copper sulfate (CuSO4), two-dimensional (2D) nanosheet by WC (remark: doubtful) => electron work function 6.86 eV
ordered ZnGeSb0.5P1.5 in C2, monoclinic by PBEsol (remark: doubtful) => mean electronic dielectric constant ε∞ 15.07, long-wavelength refractive index n∞ averaged over polarisation directions 3.881
Zr2ZnAl (010) in Amm2, orthorhombic, 6.7 Å slab by BEEF-vdW => electron work function 3.59 eV
RbKMgH4 (100) in I4mm, tetragonal, 8.1 Å slab by sX-LDA => valence band maximum below the vacuum level 3.94 eV